{"formula": "PtSnSe4", "case": "2D form", "xc": "PBE0@PBE", "computed band gap [eV]": 2.19}
{"formula": "Ag3Sb(100)", "sg": "#59", "case": "film 7.4 angstroms in thickness", "xc": "DFT (PBE)", "electronic DOS in a window of about ±0.2 eV centered on the Fermi energy [states/eV per atom]": 0.314}